Calculated properties

Compound	Space group	Method	Formation energy per atom [eV/atom]
ZrGeTe4	Cmc21	DFT-HSE06	-0.63